Calculations on a Zn atom (neighbours O at 1.97, 1.99 and 2.03 Å; H at 1.56 Å; nearest metal Zn at 2.90 Å; 1.56 Å from the defect) at interstitial H (charge -1; as H on metal; nearest metals Zn at 1.6 Å, Ga at 2.6 Å, Zn at 2.7 Å, Zn at 3.0 Å and Ga at 3.0 Å) in Ga-Zn-O in the amorphous phase (Ga:Zn at. ratio 1:5) with r²SCAN (remark: not checked against measurements; a learned potential made the glass; usually not the lowest form at this charge; includes a lasting rearrangement of the glass; without the cell's charged background, about 0.2 eV higher per unit of positive charge; with the core hole its sign may differ) yield a Zn 1s binding energy shift in the initial-state approximation, relative to the Zn mean in the pristine film of 0.44 eV and an initial-state zinc 1s core-electron binding energy minus that of the same atom without the defect of 0.17 eV.
With HISS, we obtain for O_i close to the Si(111)–SiO₂ boundary (2.5 Å into the Si from interface 2, bonded to 2 Si at charge 0) (remark: one site in one model; shallow levels aren't counted) a thermodynamically stable charge state across the entire band gap of Si of 0.00 e.
Calculations on a substrate-free layer, 0.8 nm thick, parallel to the (100) plane of tetragonal CuAl₂ in I4/mcm (8-atomic-layer slab with two Al-terminated surfaces, each cleaved 1.09 Å above the underlying Al layer, top side carrying an ordered N adlayer of 3.5 × 10¹⁴ atoms/cm²) with PBEsol on rescaled r2SCAN geometries (remark: this method missed its lab check on elements' work functions; partly reconstructed from the ideal cut) yield an average work function of the top and bottom surfaces of 4.34 eV.
With collision theory for hard spheres 5 Å across, we obtain for the gas-phase insertion Mo((CH3)3CN)2Cl2 + SiH2 → Mo((CH3)3CN)2(SiH2Cl)Cl (remark: not checked against measurements; no saddle was found, and the real rate may be far lower; may be far slower at low pressure) a log10 of an upper bound on the high-pressure-limit rate coefficient in cm³ molecule⁻¹ s⁻¹ at 100 °C of -9.4, a log10 of an upper bound on the high-pressure-limit rate coefficient in cm³ molecule⁻¹ s⁻¹ at 200 °C of -9.3, a log10 of an upper bound on the high-pressure-limit rate coefficient in cm³ molecule⁻¹ s⁻¹ at 300 °C of -9.3 and a log10 of an upper bound on the high-pressure-limit rate coefficient in cm³ molecule⁻¹ s⁻¹ at 400 °C of -9.2.
Calculations on the point defect Moᵢ in GaN (charge +4, atom: Ga with 4 N at 1.84 to 2.13 Å, 1 Mo at 2.44 Å and 3 Ga at 2.59 to 2.69 Å, 2.4 Å from the defect) with PBEsol ΔSCF on r2SCAN geometries (remark: such values missed their lab check, which had only other elements) yield a Ga 2p core-level binding energy shift from the defect-free crystal of 1.98 eV.
Calculations on the point defect P_O in beta-Ga₂O₃ in C2/m (on the O site with 4 Ga neighbours at a mean 2.01 Å, and after taking an electron on the O site with 3 Ga neighbours at a mean 1.87 Å, net spin 0 μB at charge +7 and 1 μB at charge +6) with HSE (remark: it has rearranged away from the named sites; the same atoms are lower as another defect; one charge is never the lowest (negative U); an unsure charge correction; from an extrapolated curve; such values missed their lab check) yield a lattice relaxation energy in charge state +6, starting from the relaxed structure of charge state +7 of 2.43 eV.
With r2SCAN+rVV10//rev-vdW-DF2, we obtain for the elementary step SiH₂I₂* → SiHI₂* + H* on NbSi₂(101̄2) (Si termination) with CH₃ pre-adsorbed at 7.8 per nm² (periodic surface cell of 1.53 square nanometres) (remark: the same calculation in rev-vdW-DF2 missed its lab check on clean surfaces' barriers; the surface itself rearranges; the layer rearranges into a higher form than its reference, and a lower one may exist; may include a further rebuilding of the surface; any barrier to entering the layer is left out) an E_TS relative to the gas-phase reactant of 0.81 eV.
Calculations on the band of the twist of GeH2 bonded to two Ge (one mode per cell) at the reacting site after the step Ge2H6(g) → Ge2H5* + H* (at the two atoms of one dimer (bare Ge and bare Ge)) on Si(001)-2×1 with adsorbed H on all spectator sites (slab model with a cell area of 2.4 nm²) with r2SCAN+rVV10 (remark: the product may have lower forms) yield a harmonic frequency of 626 cm^-1 and a harmonic frequency ω of the deuterated analog (D for H) of 448 cm^-1.